the cleavage of the In–As bond by aqueous OH⁻ in the In(OH)2(H2O)-AsH2 cluster model of InAs (1 further explicit water, etchant at 1 mol/L, an alternative to the lowest path found, hydrolysis) was studied in ωB97M-V/SMD//B3LYP-D4 (remark: this method missed its lab check; the metal has fewer neighbors than in many solids, so may react far more easily than its film; the metal may hold too few waters; with so few waters the barrier may be far off; ωB97M-V's barriers on metals are below measured ones), where its Gibbs free energy of activation ΔG‡ at 25 °C for the greatest climb from the reactants or any previously reached minimum equals 111.7 kJ mol⁻¹.
Within transition-state theory on rev-vdW-DF2//r2SCAN+rVV10, the reaction O-Ta(NMe2)4* + H2S → O-Ta(NMe2)3(SH)* + HNMe2 (co-reactant's ligand exchange; following O-H* + Ta(NMe2)5 → O-Ta(NMe2)4* + HNMe2; the grafted Ta is bonded to one O of the surface) on OH-terminated α-cristobalite SiO2(101) with 4.9 OH nm⁻² as single silanols (computational cell spanning 1.63 nm^2) (remark: r2SCAN+rVV10 missed its lab check on barriers; a lower path may exist) is found to have a log10 of the rate constant (s⁻¹) for reaction from the adsorbed state at 400 °C of 10.8.
the gas-phase oxidative addition of CH4 to IrCl(CO)2 to form IrH(CH3)Cl(CO)2 was studied in transition-state theory with Eckart tunneling on ωB97M-V//ωB97X-D3(BJ) (remark: this method missed its lab check on rates; may be far slower at low pressure), where its log₁₀[k_∞(100 °C)/(cm³ molec⁻¹ s⁻¹)] equals -17.6, its log₁₀[k_∞(200 °C)/(cm³ molec⁻¹ s⁻¹)] equals -16.5, its log₁₀[k_∞(300 °C)/(cm³ molec⁻¹ s⁻¹)] equals -15.8 and its log₁₀[k_∞(400 °C)/(cm³ molec⁻¹ s⁻¹)] equals -15.3.
the breaking of the Zr-O bond by HCl(aq) in zirconium silicate modeled as the cluster Zr(OSiH3)2(OH)-OSiH3 (pathway via initial coordination of the entering group to the metal, an alternative to the lowest one located, 3 additional explicit waters, preassembled etchant at 1 mol/L) was studied in ωB97M-V/C-PCM//B3LYP-D4 (remark: this method missed its lab check; the metal has fewer neighbors than in many solids, so may react far more easily than its film; the metal may hold too few waters; ωB97M-V's barriers on metals are below measured ones; forms with a further bridge, which can be much lower, were left out), where its Gibbs free energy of activation ΔG‡ at 25 °C for the greatest climb from the reactants or any previously reached minimum equals 101.1 kJ mol⁻¹.